Simulation summary

step from cyclo[C(CH₂CH₃)(O)CHCHCHCHCH]* and O* (initial state) to cyclo[C(CH₂CH₃)(O)CHCCHCHCH]* and OH* (final state) on the Ru(0001) facet; optB88-vdW//rev-vdW-DF2 (remark: not checked against measurements); energy change of the surface reaction, each species adsorbed on its own: 1.08 eV
Ti on the Si sublattice at the (011) twin in C54 TiSi₂, solute loading 0.88 atoms nm⁻², a the shortest axis, c the longest; r2SCAN + Landauer transport (remark: this method missed its lab check on pure metals' clean boundaries; may not be converged); RA_doped − RA_clean: 0.247 fΩ m²; specific resistance (resistance × area): 1.07 fΩ m²; average electron reflection coefficient: 39.7 %; area-normalised Landauer conductance, G/A: 0.3691 ×10¹⁵ S/m²
dried amorphous SiO2, with strained, exposed Si and 1.4 free OH per nm², band of the Si-O stretch of OH bonded to Si (mixed with the motion of the slab's own bonds; 2 modes per cell), 1.5 nm² cell; r2SCAN+rVV10 (remark: such values missed their lab check in r2SCAN+rVV10; one small patch, and a learned potential made the glass); intensity-weighted harmonic frequency ΣI_iω_i/ΣI_i: 958 cm-1; harmonic band position after H → D exchange: 937 cm-1
reduced-density amorphous InGaZnO₄ (ρ = 4.75 g cm⁻³), Zn atom (neighbours O at 1.89, 1.91, 2.04 and 2.12 Å; nearest metal Ga at 3.05 Å; 2.32 Å from the defect) at interstitial H (charge +1; as a hydroxyl; nearest metals Zn at 2.3 Å, Zn at 2.4 Å, In at 2.6 Å, Zn at 2.7 Å and Ga at 2.9 Å); r2SCAN meta-GGA (remark: not checked against measurements; a learned potential made the glass; without the cell's charged background, about 0.2 eV higher per unit of positive charge; with the core hole its sign may differ); initial-state contribution to the Zn 1s binding energy shift from the average over Zn atoms in the defect-free film: 0.14 eV; initial-state ΔBE(Zn 1s) vs. the same atom without the defect: 0.65 eV